Computed values

Cd3Zn2Te5 [I-4m2] / PET-MAD-S 1.6 (machine-learned potential) / G$_{VRH}$: 17.03 GPa / VRH Young's modulus: 44.91 GPa / C$_{11}$: 67.64 GPa / C$_{12}$: 20.65 GPa / C$_{13}$: 34.39 GPa / C$_{33}$: 57.81 GPa
Pt$_2$Co$_3$Cu$_3$ [C222] / MACE-MPA-0 (machine-learned potential) / G$_{VRH}$: 72.32 GPa / VRH Young's modulus: 190.5 GPa / frequency of the highest optical mode at Γ in the computed cell: 233.6 cm^-1 / ν$_{VRH}$: 0.317 / isotropic aggregate V$_P$: 4.647 km/s / S-wave velocity of the polycrystalline material: 2.405 km/s
LaY$_3$Sc$_4$Pt$_8$ [I4/mmm] / PET-MAD-S 1.6 (machine-learned potential) / G$_{VRH}$: 30.21 GPa / VRH Young's modulus: 82.62 GPa / frequency of the highest optical mode at Γ in the computed cell: 247.3 cm^-1 / E$_{mix}$ (ref. YScPt$_2$ and LaScPt$_2$, both P4/mmm): 9.753 meV/atom / ν$_{VRH}$: 0.367 / isotropic aggregate V$_P$: 3.573 km/s
Zr$_2$Sn$_3$S$_7$Se$_3$ [Cm] / MACE-MPA-0+D3(BJ) (machine-learned potential) / G$_{VRH}$: 22.80 GPa / VRH Young's modulus: 56.96 GPa / ν$_{VRH}$: 0.249